N vacancy with added O near the interface of Al2O3 on GaN(0001), 1.5 Å into the GaN from interface 1, the Ga face, (0001), of GaN against Al2O3; HSE06 hybrid DFT (remark: one site in one model; shallow levels aren't counted); equilibrium defect charge state across the full band gap of GaN: 1 e
an O vacancy near the interface of SiO2 on the polar faces of GaN, 2.7 Å into the amorphous SiO2 from interface 2, the N face, (000-1), of GaN against SiO2, at a site bonded to 2 Si; r2SCAN meta-GGA (remark: one site in one model; shallow levels aren't counted); equilibrium defect charge state across the full band gap of GaN: 2 e
interstitial H at the interfaces of Si3N4 on both polar surfaces of GaN, 2.5 Å into the amorphous Si3N4 from interface 2, the N face, (000-1), of GaN against Si3N4, bonded to 1 N at charge +1, bonded to 1 Si at charge -1; r2SCAN meta-GGA (remark: one site in one model; shallow levels aren't counted); equilibrium defect charge state across the full band gap of GaN: 1 e